Computed values

WC run on ZnCdIn4O8 (F-43m) finished: mixing energy relative to CdIn2O4 and ZnIn2O4 in the Fd-3m structure = 10.36 meV/atom